DFT results

| Compound | Case | Method | Remark | Result |
|---|---|---|---|---|
| Zn2SnO4 (P4122) with Mo on 6.25% of the Sn sites (7.7×10²⁰ cm⁻³) | periodic array of neutral dopants, at the undoped r2SCAN lattice, no spin-orbit coupling | TASK on r2SCAN geometries | not checked against measurements | calculated centroid of the second-lowest majority-spin impurity band in the band gap, measured from the valence band maximum 2.77 eV; calculated lowest energy of the second-lowest majority-spin impurity band in the forbidden gap, measured from the valence-band maximum 2.76 eV; calculated top edge of the second-lowest spin-majority impurity band in the band gap relative to the valence band maximum 2.78 eV; fractional occupancy of the second-lowest impurity band in the band gap, majority spin 0.0 %; Mo projection of the second majority-spin impurity band up from the bottom of the gap 76 %; neighbor-atom character around Mo of the second-lowest in-gap impurity band in the majority-spin channel 16 % |
| P6_3mc AlN with a substitutional Te_N concentration of 6.7×10²⁰ cm⁻³ (1.39% of N sites) | q = 0 dopants in a periodic supercell, undoped-host r2SCAN lattice parameters, site symmetry Cs, scalar-relativistic | TASK on r2SCAN geometries | not checked against measurements | calculated centroid of the second-lowest majority-spin impurity band in the band gap, measured from the valence band maximum 4.34 eV; calculated lowest energy of the second-lowest majority-spin impurity band in the forbidden gap, measured from the valence-band maximum 4.27 eV; calculated top edge of the second-lowest spin-majority impurity band in the band gap relative to the valence band maximum 4.37 eV; fractional occupancy of the second-lowest impurity band in the band gap, majority spin 100 %; Te projection of the second majority-spin impurity band up from the bottom of the gap 0.0 %; neighbor-atom character around Te of the second-lowest in-gap impurity band in the majority-spin channel 25 % |